Calculated properties

the aqueous cleavage of the Si-Ge bond of SiH(GeH3)F-GeH3 (a cluster model of SiGe) by OH⁻ (3 further explicit waters, etchant at 1 mol/L, associative path) was studied in LC-ωPBE-D3(BJ)/SMD//B3LYP-D4 (remark: this method missed its lab check), where its G(reactant complex) − G(separated reactants) at 25 °C equals 41.1 kJ mol⁻¹, its relative Gibbs energy of intermediate 1 (adduct, 25 °C, separated reactants = 0) equals -14.8 kJ mol⁻¹, its G(TS2) − G(separated reactants) for the Si–Ge bond-breaking step at 25 °C equals 7.6 kJ mol⁻¹, its ΔG of the second intermediate vs. separated reactants (bond broken, new group bound to the center, 25 °C) equals 0.3 kJ mol⁻¹, its ΔG(separated reactants → H-transfer TS3) at 25 °C equals 0.4 kJ mol⁻¹ and its relative free energy of the product complex (PC) at 25 °C, with the sum of the isolated reactants set to zero equals -92.0 kJ mol⁻¹.
Within PBE0-D3(BJ)/SMD//B3LYP-D4, the aqueous cleavage of the Si-Si bond of SiH(OH)-SiH2 in the ring SiH(OH)(SiH2)4 (a cluster model of amorphous silicon) by HF (microsolvated by 3 extra waters, 1 mol/L etchant, associative route) (remark: this method missed its lab check) is found to have a G(reactant complex) − G(separated reactants) at 25 °C of 13.9 kJ mol⁻¹, a G_rel of the 1st TS (Si–F formation with 2-fold H transfer, 25 °C, separated reactants as reference) of 52.6 kJ mol⁻¹, a relative Gibbs energy of intermediate 1 (adduct, 25 °C, separated reactants = 0) of 49.2 kJ mol⁻¹, a ΔG(TS2, Si–Si cleavage) vs. separated reactants at 25 °C of 73.2 kJ mol⁻¹, a ΔG of the second intermediate vs. separated reactants (bond broken, new group bound to the center, 25 °C) of 55.5 kJ mol⁻¹ and a relative free energy of the product complex (PC) at 25 °C, with the sum of the isolated reactants set to zero of -77.0 kJ mol⁻¹.
Within PBE0-D3(BJ)/SMD//B3LYP-D4, the aqueous cleavage of the Ga-N bond of Ga(OH)2(H2O)-NHGa(OH)2(H2O) (a cluster model of GaN) by oxalic acid (3 additional explicit waters, etchant concentration 1 mol/L, via initial coordination of the entering group to the metal) (remark: this method missed its lab check; includes the metal's uptake of water; the metal may hold too few waters; forms with a further bridge, which can be much lower, were left out) is found to have a G(reactant complex) − G(separated reactants) at 25 °C of -19.8 kJ mol⁻¹, a ΔG of the first intermediate (bond unbroken, new non-aqua ligand on the metal) vs. separated reactants at 25 °C of -26.6 kJ mol⁻¹, a free energy of the second transition state (formation of the Ga–O bond) relative to the isolated reactants at 25 °C of -15.7 kJ mol⁻¹, a Gibbs energy of the 2nd intermediate with respect to the infinitely separated reactants at 25 °C (bond retained, new group other than water coordinated to the metal) of -68.2 kJ mol⁻¹ and a relative free energy of the product complex (PC) at 25 °C, with the sum of the isolated reactants set to zero of -88.9 kJ mol⁻¹.
Within ωB97M-V/SMD//B3LYP-D4, the aqueous cleavage of the Zn-O bond of Zn(OH)(H2O)2-OSn(OH)3 (a cluster model of an oxide of In, Ga, Zn or Sn, such as IGZO or ITO) by HF with H3O⁺ (pathway with the new ligand coordinating to the metal first, 3 additional explicit waters, preformed etchant complex at 1 mol/L) (remark: this method missed its lab check; includes the metal's uptake of water; the metal may hold too few waters; forms with a further bridge, which can be much lower, were left out) is found to have a G(reactant complex) − G(separated reactants) at 25 °C of -109.4 kJ mol⁻¹, a relative Gibbs energy of TS1 (Zn-F formation, 25 °C, separated reactants taken as zero) of -106.2 kJ mol⁻¹, a ΔG of the first intermediate (bond unbroken, new non-aqua ligand on the metal) vs. separated reactants at 25 °C of -129.1 kJ mol⁻¹, a Gibbs energy ΔG of transition state 2 (transfer of hydrogen) relative to the infinitely separated reactants at 25 °C of -111.1 kJ mol⁻¹, a Gibbs energy of the 2nd intermediate with respect to the infinitely separated reactants at 25 °C (bond retained, new group other than water coordinated to the metal) of -126.1 kJ mol⁻¹ and a relative free energy of the product complex (PC) at 25 °C, with the sum of the isolated reactants set to zero of -114.9 kJ mol⁻¹.
aqueous-phase HF₂⁻ attack cleaving the Zr–N linkage of the ZrF₃-NHZr(OH)₃ cluster representing an oxidized zirconium nitride surface (3 additional explicit waters, etchant concentration 1 mol/L, via initial coordination of the entering group to the metal) was studied in r2SCAN-D4/SMD//B3LYP-D4 (remark: this method missed its lab check; includes the metal's uptake of water; the metal may hold too few waters; forms with a further bridge, which can be much lower, were left out), where its G(reactant complex) − G(separated reactants) at 25 °C equals -144.8 kJ mol⁻¹, its relative Gibbs energy of TS1 (Zr-F formation, 25 °C, separated reactants taken as zero) equals -124.8 kJ mol⁻¹, its ΔG of the first intermediate (bond unbroken, new non-aqua ligand on the metal) vs. separated reactants at 25 °C equals -200.0 kJ mol⁻¹, its free energy of the second transition state (formation of the Zr–F bond) relative to the isolated reactants at 25 °C equals -160.6 kJ mol⁻¹, its Gibbs energy of the 2nd intermediate with respect to the infinitely separated reactants at 25 °C (bond retained, new group other than water coordinated to the metal) equals -236.5 kJ mol⁻¹ and its ΔG(TS3, Zr–N cleavage) vs. separated reactants at 25 °C equals -159.9 kJ mol⁻¹.
Within ωB97M-V/SMD//B3LYP-D4, H₃PO₄-mediated Si–N bond scission by water at the Si(OH)₂-NH unit of the Si(OH)₂NH(SiH₂NH)₃ ring (silicon nitride cluster model, aqueous phase) (microsolvated by 3 extra waters, 1 mol/L etchant, associative route) (remark: this method missed its lab check) is found to have a G(reactant complex) − G(separated reactants) at 25 °C of 29.8 kJ mol⁻¹, a relative Gibbs energy of TS1 (Si-O formation, 25 °C, separated reactants taken as zero) of 48.4 kJ mol⁻¹, a relative Gibbs energy of intermediate 1 (adduct, 25 °C, separated reactants = 0) of 36.4 kJ mol⁻¹, a Gibbs energy ΔG of transition state 2 (transfer of hydrogen) relative to the infinitely separated reactants at 25 °C of 57.4 kJ mol⁻¹, a ΔG(separated reactants → adduct Int2) at 25 °C of 37.4 kJ mol⁻¹ and a ΔG(TS3, Si–N cleavage) vs. separated reactants at 25 °C of 44.5 kJ mol⁻¹.
Within LC-ωPBE-D3(BJ)/SMD//B3LYP-D4, the oxidation of the In–P bond in the InP cluster model In(OH)₂(H₂O)-PH₂ by HO₂⁻ in water (3 additional explicit water molecules, 1 M etchant, stepwise oxidation) (remark: this method missed its lab check; includes the metal's uptake of water; the metal may hold too few waters) is found to have a G(reactant complex) − G(separated reactants) at 25 °C of -35.2 kJ mol⁻¹, a Gibbs energy of the first transition state relative to the separated reactants (P-O forms, O-O breaks and 2 H transfers, 25 °C) of 96.4 kJ/mol, a Gibbs energy of the first intermediate relative to the separated reactants (with the bond whole and no new group other than water on the metal after the oxidant has split, 25 °C) of -362.4 kJ/mol, a free energy of the second transition state (formation of the In–O bond) relative to the isolated reactants at 25 °C of -346.5 kJ mol⁻¹, a Gibbs energy of the second intermediate relative to the separated reactants (with the bond whole and a new group other than water on the metal after the oxidant has split, 25 °C) of -346.1 kJ/mol and a G(TS3, 2 H transfers) − ΣG(isolated reactants) at 25 °C of -321.0 kJ mol⁻¹.
Si–Si bond scission in SiH₂(SiH₃)-SiH₃ (Si cluster model) by aqueous F⁻ in the presence of NH₄⁺ (associative route in 1 M pre-associated etchant with 3 extra explicit solvent waters) was studied in ωB97M-V/SMD//B3LYP-D4 (remark: this method missed its lab check), where its G(reactant complex) − G(separated reactants) at 25 °C equals 30.0 kJ mol⁻¹, its relative Gibbs energy of TS1 (Si-F formation, 25 °C, separated reactants taken as zero) equals 62.3 kJ mol⁻¹, its relative Gibbs energy of intermediate 1 (adduct, 25 °C, separated reactants = 0) equals 55.1 kJ mol⁻¹, its ΔG of the second intermediate vs. separated reactants (bond broken, new group bound to the center, 25 °C) equals 95.7 kJ mol⁻¹, its relative Gibbs energy of transition state 3 (Si-O formation and 2 H transfers, separated reactants = 0, 25 °C) equals 108.1 kJ mol⁻¹ and its relative free energy of the product complex (PC) at 25 °C, with the sum of the isolated reactants set to zero equals -26.8 kJ mol⁻¹.
Within ωB97M-V/C-PCM//B3LYP-D4, the Si-O bond-breaking step in the wet etch of Si(OH)₃-OGa(OH)₂(H₂O) (cluster model of Ga silicate) by aqueous F⁻ (microsolvated by 3 extra waters, 1 mol/L etchant, associative route) (remark: this method missed its lab check; includes the metal's uptake of water; the metal may hold too few waters; forms with a further bridge, which can be much lower, were left out) is found to have a G(reactant complex) − G(separated reactants) at 25 °C of -24.8 kJ mol⁻¹, a relative Gibbs energy of TS1 (Si-F formation, 25 °C, separated reactants taken as zero) of 41.3 kJ mol⁻¹, a relative Gibbs energy of the intermediate adduct (25 °C, separated reactants taken as zero) of -16.7 kJ mol⁻¹, a G(TS2) − G(separated reactants) for the Si–O bond-breaking step at 25 °C of -7.6 kJ mol⁻¹ and a relative free energy of the product complex (PC) at 25 °C, with the sum of the isolated reactants set to zero of -28.2 kJ mol⁻¹.
Within r2SCAN-D4/SMD//B3LYP-D4, the Si–Si cleavage step involving two HF molecules in aqueous silicon etching (cluster model SiH(SiH₃)₂-SiH₃) (associative route in 1 M pre-associated etchant with 3 extra explicit solvent waters) (remark: this method missed its lab check) is found to have a G(reactant complex) − G(separated reactants) at 25 °C of 30.6 kJ mol⁻¹, a G_rel of the 1st TS (Si–F formation with 2-fold H transfer, 25 °C, separated reactants as reference) of 118.0 kJ mol⁻¹, a relative Gibbs energy of the intermediate adduct (25 °C, separated reactants taken as zero) of 98.5 kJ mol⁻¹, a G(TS2) − G(separated reactants) for Si–Si cleavage with H transfer at 25 °C of 133.3 kJ mol⁻¹ and a relative free energy of the product complex (PC) at 25 °C, with the sum of the isolated reactants set to zero of -23.7 kJ mol⁻¹.
Within ωB97M-V/C-PCM//B3LYP-D4, HF₂⁻ attack on the germanium model cluster GeH(GeH₃)₂-H in water with cleavage of the Ge–H bond (4 additional explicit water molecules, 1 M etchant, direct pathway without adduct formation) (remark: this method missed its lab check) is found to have a G(reactant complex) − G(separated reactants) at 25 °C of 40.7 kJ mol⁻¹, a relative Gibbs free energy of the TS for Ge–F formation, Ge–H cleavage and H transfer at 25 °C (separated reactants = 0) of 143.0 kJ mol⁻¹ and a relative free energy of the product complex (PC) at 25 °C, with the sum of the isolated reactants set to zero of 23.2 kJ mol⁻¹.
Within ωB97M-V/SMD//B3LYP-D4, aqueous Si–N bond cleavage by OH⁻ at a SiF-NH corner site of the Si₄(NH)₆ cage model of silicon nitride (other corners H-terminated) (microsolvated by 3 extra waters, 1 mol/L etchant, associative route) (remark: this method missed its lab check) is found to have a G(reactant complex) − G(separated reactants) at 25 °C of 32.6 kJ mol⁻¹, a relative Gibbs energy of TS1 (Si-O formation, 25 °C, separated reactants taken as zero) of 51.0 kJ mol⁻¹, a relative Gibbs energy of intermediate 1 (adduct, 25 °C, separated reactants = 0) of -12.7 kJ mol⁻¹, a Gibbs energy ΔG of transition state 2 (transfer of hydrogen) relative to the infinitely separated reactants at 25 °C of 5.4 kJ mol⁻¹, a ΔG(separated reactants → adduct Int2) at 25 °C of -6.8 kJ mol⁻¹ and a ΔG(TS3, Si–N cleavage) vs. separated reactants at 25 °C of -4.9 kJ mol⁻¹.